Computed values

We ran r2SCAN on Mn substituting for Al at the Σ5 (310)[001] symmetric tilt grain boundary in L12 Al3Sc (solute coverage of 0.95 nm⁻²) and found that its nearest-neighbor Mn-Al distance (shortest) is 2.54 Å, its nearest-neighbor Mn-Sc distance (shortest) is 3.12 Å, its extra boundary-normal displacement of the grains compared with the clean boundary (positive = expansion) is -0.03 Å and its Mn impurity moment is 3.08 Bohr magnetons. When manganese replacing ruthenium at a Σ5 (310)[001] symmetrical tilt boundary in CsCl-structured RuAl (solute coverage of 3.55 nm⁻²) is calculated with r2SCAN, the nearest-neighbor Mn-Al distance (shortest) is 2.50 Å, the nearest-neighbor Mn-Ru distance (shortest) is 2.51 Å, the minimum Mn–Mn separation is 2.98 Å, the Bader charge of the Mn solute is 0.45 e, the extra boundary-normal displacement of the grains compared with the clean boundary (positive = expansion) is 0.03 Å and the Mn impurity moment is 3.78 Bohr magnetons.